First-principles data

Al2 S2 Te1 (space group #109) was studied in LDA, where its cell volume per atom equals 24 Å³ per atom.